Computed values

tetragonal NiPt<sub>4</sub>Cu<sub>4</sub> (space group I4/mmm, tetragonal) by r2SCAN → Cu–Cu nearest-neighbor distance 2.59 angstrom, NN Ni–Pt separation 2.63 angstrom